Calculated properties

AlN(0001), with NH2 on three in four of the top Al atoms and NH3 on the rest, after adsorbing 8.0 HF per nm², reaction HF(g) → HF(surface, split or whole), 1.00 nm² cell by RPBE//r²SCAN+rVV10 (remark: not checked against measurements; the polar slab has an unscreened field) -> mean energy change of the reaction on going from zero to this coverage -1.65 eV, coverage-averaged reaction energy, 6.0 nm⁻² → this coverage -1.61 eV
initially bare monoclinic ZrO2(-111), after replacing 0.8 O per nm² by S, reaction O(surface) + 1/2 S2(g) → S(surface) + 1/2 O2(g), 1.33 nm² cell by HSE06//r²SCAN+rVV10 (remark: not checked against measurements) -> mean energy change of the reaction on going from zero to this coverage 1.12 eV
hydroxylated anatase TiO2(001) with 4.7 terminal OH/nm² after adsorption of 4.7 HCl/nm², reaction HCl(g) → HCl(surface, split or whole), 1.28 nm² surface cell by rev-vdW-DF2//r²SCAN+rVV10 (remark: not checked against measurements) -> mean energy change of the reaction on going from zero to this coverage -0.88 eV, coverage-averaged reaction energy, 3.1 nm⁻² → this coverage -0.78 eV
rearranged form of bare monoclinic HfO2(001), after adsorbing 5.7 HF per nm², reaction HF(g) → HF(surface, split or whole), 1.05 nm² cell by r²SCAN+rVV10 (remark: not checked against measurements; a rebuilt layer, which a real surface needn't reach) -> mean energy change of the reaction on going from zero to this coverage -2.27 eV, coverage-averaged reaction energy, 2.8 nm⁻² → this coverage -1.98 eV